Computed values

crystal, symmetry, method, remark, formation energy [eV/atom]
monoclinic Cu2LaS2Te2Y, Pc, HSE06, -, -1.45
triclinic Ag13In2, P-1, r2SCAN+SOC, -, -0.03
NbRh5In4, P4/mmm, r2SCAN, -, -0.49
monoclinic Al2N6Sc3Y, Cm, r2SCAN+D3(BJ), doubtful: it includes the strain energy of another functional's geometry, -1.82
orthorhombic Co5Mo2Rh, Amm2, HSE06, doubtful: it includes the strain energy of another functional's geometry, 0.20
rhombohedral Au2SbSn, R3m, PBEsol, -, -0.06
orthorhombic CSi12Sn3, Fmm2, PET-MAD-S 1.6 (machine-learned potential), -, 0.18
tetragonal Ba2Sr2Zn, I4/mmm, MS-B86bl, doubtful: it includes the strain energy of another functional's geometry, -0.06
orthorhombic Ge4Mo2Si4TaW, Imm2, LDA, doubtful: it includes the strain energy of another functional's geometry, -0.31
orthorhombic Hg3LaMg3Pd6Sr2, F222, mBEEF, doubtful: it includes the strain energy of another functional's geometry, -0.66
monoclinic AsIn5NP2Sb, Pm, PBEsol, -, 0.02
L21 Ag2ErIn, -, PBEsol, -, -0.38
LiCrSe2, R-3m, PBEsol, -, -0.79
OsRuRh8, P2/m, r2SCAN, -, 0.01
triclinic Bi4In3O12Y, P1, PBEsol, -, -1.71
Ba2NiN2, I4/mmm, r2SCAN, -, -0.62
tetragonal GaRuScZr, P4mm, OFR2, doubtful: it includes the strain energy of another functional's geometry, -0.63
rhombohedral Cl6LiMn2Na, R3, HSE06, doubtful: it includes the strain energy of another functional's geometry, -1.73
hexagonal Ag2LaSn, P63/mmc, r2SCAN, -, -0.44
tetragonal Ru4Ti5W, P4/mmm, optB88-vdW, doubtful: it includes the strain energy of another functional's geometry, -0.64
Ba2Bi2O2Te3, C2/m, r2SCAN, -, -1.56
tetragonal CrCu2Se4, P-42m, MACE-MPA-0 (machine-learned potential), doubtful: it includes the strain energy of another functional's geometry, -0.25
monoclinic CdMgSe4Zn2, Cm, r2SCAN, -, -0.97
Rb5CuSb2, R-3m, optB88-vdW, -, -0.48